| crystal | symmetry | case | theory | remark | result |
|---|---|---|---|---|---|
| Sc$_{3}$SnB | No. 221 | r2SCAN structure | r2SCAN + Boltzmann transport with a constant relaxation time | this method missed its lab check on Hall coefficients for a constant mean free path; the mean Hall coefficient's sign depends on the scattering that is assumed | ordinary R$_{H}$ (295 K, B → 0) -21.0 ×10⁻¹⁰ m³/C |
| Hf$_{2}$Pd | No. 139 | - | PBEsol + Boltzmann transport with electron-phonon scattering | the same calculation in r2SCAN missed its lab check on Hall coefficients for a constant mean free path | ordinary low-field Hall coefficient R$_{H}$ for B ∥ a at 295 K (negative for electrons) 2.83 ×10⁻¹⁰ m³/C; low-field ordinary Hall coefficient R$_{H}$ at 295 K for B ∥ c -2.56 ×10⁻¹⁰ m³/C; direction-averaged ordinary low-field Hall coefficient R$_{H}$ at 295 K (negative for electrons) 1.03 ×10⁻¹⁰ m³/C; phonon-limited Hall mobility at 295 K from direction-averaged transport coefficients 6.7 cm² V⁻¹ s⁻¹ |
| C14 ZrOs$_{2}$ | - | r2SCAN structure | PBEsol + Boltzmann transport with a constant mean free path | the same calculation in r2SCAN missed its lab check | ordinary low-field Hall coefficient R$_{H}$ for B ∥ a at 295 K (negative for electrons) 0.222 ×10⁻¹⁰ m³/C; low-field ordinary Hall coefficient R$_{H}$ at 295 K for B ∥ c -3.44 ×10⁻¹⁰ m³/C; direction-averaged ordinary low-field Hall coefficient R$_{H}$ at 295 K (negative for electrons) -0.999 ×10⁻¹⁰ m³/C |
| elemental barium (Ba) | No. 229 | r2SCAN structure | r2SCAN + Boltzmann transport with a constant mean free path | this method missed its lab check; the structure isn't fully relaxed | ordinary R$_{H}$ (295 K, B → 0) 6.37 ×10⁻¹⁰ m³/C |
| PtIn | No. 12 | r2SCAN structure, axes b < c < a | HSE06 + Boltzmann transport with a constant mean free path | the same calculation in r2SCAN missed its lab check; so anisotropic that a polycrystal's value can lie far from the mean | direction-averaged ordinary low-field Hall coefficient R$_{H}$ at 295 K (negative for electrons) -0.191 ×10⁻¹⁰ m³/C |
| Y$_{2}$BiO$_{2}$ | No. 139 | r2SCAN structure | PBEsol + Boltzmann transport with a constant mean free path | the same calculation in r2SCAN missed its lab check; may not be converged; so anisotropic that a polycrystal's value can lie far from the mean; numerically unsure, as it hardly conducts in one direction | ordinary low-field Hall coefficient R$_{H}$ for B ∥ a at 295 K (negative for electrons) -5.22 ×10⁻¹⁰ m³/C; low-field ordinary Hall coefficient R$_{H}$ at 295 K for B ∥ c 0.014 ×10⁻¹⁰ m³/C; direction-averaged ordinary low-field Hall coefficient R$_{H}$ at 295 K (negative for electrons) -3.47 ×10⁻¹⁰ m³/C |
| Li$_{3}$In$_{2}$ | No. 166 | r2SCAN structure | r2SCAN + spin-orbit coupling + Boltzmann transport with a constant mean free path | the same calculation in r2SCAN missed its lab check | ordinary low-field Hall coefficient R$_{H}$ for B ∥ a at 295 K (negative for electrons) 2.61 ×10⁻¹⁰ m³/C; low-field ordinary Hall coefficient R$_{H}$ at 295 K for B ∥ c 5.62 ×10⁻¹⁰ m³/C; direction-averaged ordinary low-field Hall coefficient R$_{H}$ at 295 K (negative for electrons) 3.61 ×10⁻¹⁰ m³/C |
| Zr$_{5}$Rh$_{2}$In$_{4}$ | No. 55 | r2SCAN structure, axes c < a < b | PBEsol + Boltzmann transport with a constant relaxation time | the same calculation in r2SCAN missed its lab check on Hall coefficients for a constant mean free path; so anisotropic that a polycrystal's value can lie far from the mean | ordinary low-field Hall coefficient R$_{H}$ for B ∥ a at 295 K (negative for electrons) -10.5 ×10⁻¹⁰ m³/C; 295 K ordinary Hall coeff. (low field, B along b, − for electrons, + for holes) -4.21 ×10⁻¹⁰ m³/C; low-field ordinary Hall coefficient R$_{H}$ at 295 K for B ∥ c -41.0 ×10⁻¹⁰ m³/C; direction-averaged ordinary low-field Hall coefficient R$_{H}$ at 295 K (negative for electrons) -18.5 ×10⁻¹⁰ m³/C |
| LuNiC2 | Amm2 | r2SCAN structure, axes a < b < c | LAK + Boltzmann transport with a constant mean free path | the same calculation in r2SCAN missed its lab check; the lattice has imaginary phonons at 295 K in one or more functionals; a component's sign depends on the scattering that is assumed; so anisotropic that a polycrystal's value can lie far from the mean | ordinary low-field Hall coefficient R$_{H}$ for B ∥ a at 295 K (negative for electrons) 30.1 ×10⁻¹⁰ m³/C; 295 K ordinary Hall coeff. (low field, B along b, − for electrons, + for holes) -2.59 ×10⁻¹⁰ m³/C; low-field ordinary Hall coefficient R$_{H}$ at 295 K for B ∥ c -1.07 ×10⁻¹⁰ m³/C; direction-averaged ordinary low-field Hall coefficient R$_{H}$ at 295 K (negative for electrons) 8.82 ×10⁻¹⁰ m³/C |
| Pb$_{2}$P$_{3}$O$_{10}$ | No. 8 | r2SCAN structure, axes c < a < b | r2SCAN + Boltzmann transport with a constant relaxation time | this method missed its lab check on Hall coefficients for a constant mean free path; a component's sign depends on the scattering that is assumed; so anisotropic that a polycrystal's value can lie far from the mean | direction-averaged ordinary low-field Hall coefficient R$_{H}$ at 295 K (negative for electrons) 3.71 ×10⁻¹⁰ m³/C |
| Y$_{3}$Cu$_{4}$Si$_{4}$ | No. 71 | r2SCAN structure, axes a < b < c | r2SCAN + Boltzmann transport with a constant mean free path | this method missed its lab check; so anisotropic that a polycrystal's value can lie far from the mean | ordinary low-field Hall coefficient R$_{H}$ for B ∥ a at 295 K (negative for electrons) 4.46 ×10⁻¹⁰ m³/C; 295 K ordinary Hall coeff. (low field, B along b, − for electrons, + for holes) 7.30 ×10⁻¹⁰ m³/C; low-field ordinary Hall coefficient R$_{H}$ at 295 K for B ∥ c 12.5 ×10⁻¹⁰ m³/C; direction-averaged ordinary low-field Hall coefficient R$_{H}$ at 295 K (negative for electrons) 8.07 ×10⁻¹⁰ m³/C |
| Cu2ZnGeTe4 | I-42m | r2SCAN structure | PBEsol + Boltzmann transport with a constant mean free path | the same calculation in r2SCAN missed its lab check; without dispersion, so weakly bound layers or chains may lie too far apart; its Fermi surface is small, so slight doping could change this greatly; it has a gap, or nearly one, in some functional, so may be no metal; a component's sign depends on the scattering that is assumed | ordinary low-field Hall coefficient R$_{H}$ for B ∥ a at 295 K (negative for electrons) 51.3 ×10⁻¹⁰ m³/C; low-field ordinary Hall coefficient R$_{H}$ at 295 K for B ∥ c -12.2 ×10⁻¹⁰ m³/C; direction-averaged ordinary low-field Hall coefficient R$_{H}$ at 295 K (negative for electrons) 30.1 ×10⁻¹⁰ m³/C |